Computed values

- LiCd2(SeO3)2(OH) (space group P21/c): r2SCAN + SOC valence spin splitting 0.00 meV, valence spin splitting coefficient α 0.00 eV Å, conduction spin splitting 0.00 meV, conduction spin splitting coefficient α 0.00 eV Å
- Sc₆Ga₂CO (space group Fm3̄m): r2SCAN meta-GGA interband ε2 (3 eV) 15, interband ε2 (5 eV) 8.4
- Hg₆As₂IBr₂ (space group P1̄): r2SCAN+rVV10 formation energy -0.1 eV per atom
- Rb(H₂Se)(SeH) (space group Cmc2₁): r2SCAN+rVV10 electron effective mass 0.38 electron masses